First-principles data

When the band of the Mo-Cl stretch of Cl bonded to Mo (mixed with the Mo-S stretch of SH bonded to Mo; one mode per cell) at the reacting site after the step O-MoOCl3* + H2S → O-MoOCl2(SH)* + HCl (earlier: MoOCl4 binds at O-H and loses Cl as HCl) on OH-terminated α-cristobalite SiO$_2$(101) with 4.9 single Si-OH groups per nm² (1.6 nm² cell) is calculated with r²SCAN+rVV10 (remark: such values missed their lab check in r2SCAN+rVV10; the product may have lower forms; less sure, as it couples to atoms that were held), the harmonic wavenumber is 370 1/cm.